First-principles data

PBEsol on HSE06 geometries gives the $\mathrm{Si_{C}}$–$\mathrm{N_{C}}$ pair in 4H-SiC [P6$_{3}$mc] (4H polytype, charge 0, spin 1/2, on the hexagonal site of C and the quasi-cubic site of C, about Cs symmetry, nucleus: Si with 4 Si at 2.15 to 2.19 Å, part of the defect, 2.17 Å from the atom with the most spin) (remark: this charge is never the stable one; rough, as it's sensitive to the k-mesh; the isotropic part lacks core polarization) a Si-29 contact hyperfine constant of -27.4 MHz and an A$_{dip}$(²⁹Si) (A∥ = A$_{iso}$ + 2A_dip) of -1.17 MHz.